Calculated properties

1. SnReF6 (Fm-3m): DFT (r2SCAN) E_form -2.30 eV atom⁻¹
2. AgCuS (Cmcm): r2SCAN+rVV10 density 6.35 g/cm³, E_compound − E_competing phases 35 meV atom⁻¹, E_coh 3.62 eV atom⁻¹; vs measured: density 6.26 g/cm³ (stromeyerite)
3. KMoBr4 (P2/c): r2SCAN+rVV10 density 3.91 g/cm³, E_coh 3.25 eV atom⁻¹
4. iridarsenite (iridium diarsenide) (P2_1/c): hybrid DFT (HSE06) calculated minimum direct band gap 1.61 eV